First-principles data

* Mn₄CuSn₂Sb₂ (space group Pmm2), (001) face: RPBE adsorption energy of C by RPBE 2.67 eV, adsorption energy of CO by RPBE -1.06 eV, adsorption energy of C less that of CO by RPBE 3.73 eV
* TbCoC₂ (space group Amm2), (100) face: RPBE adsorption energy of C by RPBE 2.45 eV, adsorption energy of CH3 by RPBE 0.08 eV, adsorption energy of C less that of CH3 by RPBE 2.37 eV
* Pt₄PbP₆ (space group C2/c), (001) face: RPBE adsorption energy of C by RPBE 3.06 eV, adsorption energy of CH3 by RPBE -0.21 eV, adsorption energy of C less that of CH3 by RPBE 3.27 eV
* ZrRhP (space group Pnma), (210) surface: RPBE adsorption energy of C by RPBE 2.68 eV, adsorption energy of CH3 by RPBE 0.79 eV, adsorption energy of C less that of CH3 by RPBE 1.89 eV